Sb4O4TeS in Cmmm | r2SCAN meta-GGA | ρ 6.750 g cm⁻³ | average nearest-neighbor distance 2.449 angstrom | lattice parameter a 5.387 angstrom | lattice constant b 12.06 angstrom | cell parameter along the c axis 5.385 angstrom | mean Sb-site bond distance (CN = 4) 2.257 angstrom
LaFeF6 in Fm-3m, under biaxial strain of +0.8% in the (110) plane | HSE06 hybrid DFT | ρ 3.275 g cm⁻³ | average nearest-neighbor distance 1.989 angstrom | smallest first-neighbour distance of iron 1.936 angstrom | longest Fe–neighbour distance in the first coordination sphere 1.949 angstrom | strain component in the direction normal to (110) -0.790 %
B2PSb in R3m | r2SCAN meta-GGA | ρ 4.888 g cm⁻³ | average nearest-neighbor distance 2.034 angstrom | lattice parameter a 3.468 angstrom | cell parameter along the c axis 17.06 angstrom | mean B-site bond distance (CN = 4) 2.129 angstrom
L12-ordered Pt3Ni | r2SCAN meta-GGA | ρ 18.70 g cm⁻³ | average nearest-neighbor distance 2.724 angstrom | lattice parameter a 3.852 angstrom | mean Ni-site bond distance (CN = 12) 2.724 angstrom
La2Pd3Ge in R-3m | r2SCAN meta-GGA | ρ 9.251 g cm⁻³ | average nearest-neighbor distance 2.838 angstrom | lattice parameter a 5.692 angstrom | cell parameter along the c axis 12.85 angstrom | mean Pd-site bond distance (CN = 12) 3.011 angstrom
Ir2CuNiAl4 in C222 | r2SCAN meta-GGA | ρ 9.729 g cm⁻³ | average nearest-neighbor distance 2.527 angstrom | lattice parameter a 5.068 angstrom | lattice constant b 8.062 angstrom | cell parameter along the c axis 5.135 angstrom | mean Ni-site bond distance (CN = 8) 2.542 angstrom
Ra2YMoO6 in Fm-3m, under biaxial strain of -0.75% in the (001) plane | r2SCAN meta-GGA | ρ 8.083 g cm⁻³ | average nearest-neighbor distance 2.199 angstrom | smallest first-neighbour distance of radium 2.977 angstrom | longest Ra–neighbour distance in the first coordination sphere 2.995 angstrom | strain component in the direction normal to (001) 0.450 %
barium pyrophosphate (Ba2P2O7) in C2/m | r2SCAN meta-GGA | ρ 4.057 g cm⁻³ | average nearest-neighbor distance 1.737 angstrom | lattice parameter a 7.492 angstrom | lattice constant b 10.09 angstrom | cell parameter along the c axis 4.909 angstrom | angle β between the conventional lattice vectors a and c 98.26 deg; vs observed: Ba2P2O7 (phase not stated): density 3.9 g/cm³ (293 K)
Na2AgAsO4 in I-4 | r2SCAN meta-GGA | ρ 4.358 g cm⁻³ | average nearest-neighbor distance 1.956 angstrom | lattice parameter a 5.955 angstrom | cell parameter along the c axis 6.290 angstrom | d_avg (O site to first-shell neighbours) 1.699 angstrom
Ba2Zn3Ga in Pmm2 | DFT (PBEsol) | ρ 5.525 g cm⁻³ | average nearest-neighbor distance 2.892 angstrom | lattice parameter a 4.514 angstrom | lattice constant b 4.542 angstrom | cell parameter along the c axis 7.924 angstrom | mean Zn-site bond distance (CN = 3) 2.642 angstrom
In2GaAlN4 in R3m | r2SCAN meta-GGA | ρ 6.021 g cm⁻³ | average nearest-neighbor distance 1.971 angstrom | lattice parameter a 3.327 angstrom | cell parameter along the c axis 33.00 angstrom | mean N-site bond distance (CN = 4) 2.049 angstrom
Ti2InB6 in R-3m | r2SCAN meta-GGA | ρ 5.422 g cm⁻³ | average nearest-neighbor distance 1.981 angstrom | lattice parameter a 5.294 angstrom | cell parameter along the c axis 10.42 angstrom | mean In-site bond distance (CN = 12) 2.483 angstrom
CaSnS2 in P4/mmm | DFT (PBEsol) (remark: doubtful: the k-mesh, or the interpolation on it, may be too coarse) | ρ 4.007 g cm⁻³ | cell parameter along the c axis 5.692 angstrom
SrGeF6 in Fm-3m | HSE06 hybrid DFT | ρ 3.039 g cm⁻³ | average nearest-neighbor distance 1.877 angstrom | lattice parameter a 8.432 angstrom | mean Ge-site bond distance (CN = 6) 1.800 angstrom
Pb5Si3 in Cm | r2SCAN meta-GGA | ρ 7.106 g cm⁻³ | average nearest-neighbor distance 2.722 angstrom | lattice parameter a 15.07 angstrom | lattice constant b 4.461 angstrom | cell parameter along the c axis 7.896 angstrom | angle β between the conventional lattice vectors a and c 99.43 deg
Cu4SnSb10 in R3m | r2SCAN meta-GGA | ρ 5.516 g cm⁻³ | average nearest-neighbor distance 2.540 angstrom | lattice parameter a 8.763 angstrom | cell parameter along the c axis 21.60 angstrom | d_avg (Sb site to first-shell neighbours) 2.718 angstrom
TaVN2 in P-6 | r2SCAN meta-GGA | ρ 10.32 g cm⁻³ | average nearest-neighbor distance 1.981 angstrom | lattice parameter a 5.061 angstrom | cell parameter along the c axis 5.656 angstrom | d_avg (V site to first-shell neighbours) 2.006 angstrom
Sr3CaS2O2 in Cmmm | r2SCAN meta-GGA | ρ 3.739 g cm⁻³ | average nearest-neighbor distance 2.736 angstrom | lattice parameter a 8.013 angstrom | lattice constant b 11.03 angstrom | cell parameter along the c axis 4.011 angstrom | mean separation ⟨d⟩ between oxygen and its 6 closest neighbors 2.809 angstrom
KMgPCl6 in P312 | r2SCAN meta-GGA | ρ 2.076 g cm⁻³ | average nearest-neighbor distance 2.517 angstrom | lattice parameter a 6.387 angstrom | cell parameter along the c axis 6.953 angstrom | mean P-site bond distance (CN = 6) 2.431 angstrom
AuMgCu2 in P4/mmm | r2SCAN meta-GGA | ρ 10.06 g cm⁻³ | average nearest-neighbor distance 2.726 angstrom | lattice parameter a 3.856 angstrom | cell parameter along the c axis 3.867 angstrom | mean Mg-site bond distance (CN = 12) 2.729 angstrom
In3GaAs4 in P3m1 | r2SCAN meta-GGA | ρ 5.471 g cm⁻³ | average nearest-neighbor distance 2.572 angstrom | lattice parameter a 4.232 angstrom | cell parameter along the c axis 13.97 angstrom | mean As-site bond distance (CN = 4) 2.602 angstrom
Sr3Sc2O6 in I4/mmm | r2SCAN meta-GGA | ρ 4.513 g cm⁻³ | average nearest-neighbor distance 2.137 angstrom | lattice parameter a 4.057 angstrom | cell parameter along the c axis 20.07 angstrom | mean Sc-site bond distance (CN = 5) 2.041 angstrom
MgRhNi2C in P4/mmm | r2SCAN meta-GGA | ρ 7.346 g cm⁻³ | average nearest-neighbor distance 2.081 angstrom | lattice parameter a 3.809 angstrom | cell parameter along the c axis 3.998 angstrom | mean Rh-site bond distance (CN = 2) 1.999 angstrom
TiGe in P4/mmm | r2SCAN meta-GGA | ρ 5.787 g cm⁻³ | average nearest-neighbor distance 2.827 angstrom | lattice parameter a 2.899 angstrom | cell parameter along the c axis 12.34 angstrom | mean Ge-site bond distance (CN = 12) 2.930 angstrom; vs observed: TiGe (orthorhombic, Pmm2): density 5.86 g/cm³